Simulation summary

| Compound | Symmetry | System | Functional | Remark | Result | experimental value |
|---|---|---|---|---|---|---|
| Pd8Zn2P | P4/mmm, tetragonal | - | r2SCAN+D3(BJ)-ATM | - | average DOS within approximately ±0.4 eV of the Fermi level 0.625 states/eV per atom | - |
| Cu9ZnGa2 | P4/mmm | neutral Cu-on-Ga antisite, 48-atom cell | DFT-r2SCAN | - | average outward displacement of the defect's nearest neighbors -0.018 Å; maximum host-atom displacement 0.019 Å | - |
| SrAu2Cu | R-3m, rhombohedral | (10-10) surface, film thickness 3.8 Å | DFT-HSE06 | - | theoretical energy gap 0.00 eV | - |
| TaSn3S8 | C2/m, monoclinic | sheet, 1-layer | HSE06+D3(BJ) | - | theoretical energy gap 0.00 eV | - |
| rhombohedral Ni3Se2 | - | (10-10) surface, film thickness 8.6 Å | DFT (LDA) | doubtful: it includes the strain energy of another functional's geometry | γ_surf 1.21 J m-2 | - |
| Be6Hg2Mg3ZnTe12 | Cm, monoclinic | - | DFT-HSE06 | - | formation energy from the elements -0.52 eV per atom | - |
| GeSi4 | I41/a, tetragonal | As dopant on a Ge site, site fraction 1/8 | DFT-HSE06 | doubtful: the k-mesh, or the interpolation on it, may be too coarse | theoretical width of the largest electronic gap close to E_F 1.074 eV | Si0.8Ge0.2 (alloy, amorphous): optical gap = 1.62 eV (film, hydrogenated (a-Si1-xGex:H), glow discharge) |
| WMoIrAg | Pmm2, orthorhombic | neutral Mo-on-W antisite (next to 6 Ag, 2 Ir and 4 W), 32-site supercell, all Δμ = 0 relative to the elemental phases | PET-OMat-S (machine-learned potential) | - | ΔE_f -0.27 eV | - |
| Co4NiAl5 | P4/mmm, tetragonal | (110) surface, film thickness 6.0 Å | DFT-r2SCAN | - | average DOS within approximately ±0.2 eV of the Fermi level 0.646 states/eV per atom | - |
| Sc5Co4Pd | P4/mmm, tetragonal | (110) surface, film thickness 8.7 Å | EV93 | - | average DOS within approximately ±0.2 eV of the Fermi level 0.896 states/eV per atom | - |
| Ag4Cu | - | (0001) film, about 11 Å thick ({111} on the underlying cubic axes), with Li for the outermost Ag | HISS | - | theoretical energy gap 0.00 eV | - |
| BeCd4SSe4 | R3m, rhombohedral | - | PBEsol+D3 | - | theoretical width of the largest electronic gap close to E_F 0.712 eV; theoretical highest occupied to lowest unoccupied eigenvalue gap 0.712 eV | - |